Formula, Symmetry, Functional, Remark, "E_mix (ref. Sc3GaO and Bi3GaO, both Pm-3m) [meV per atom]"
Sc2BiGaO, P4/mmm, PBEsol, doubtful: the cell and its end members may not have kept one structure, 28.21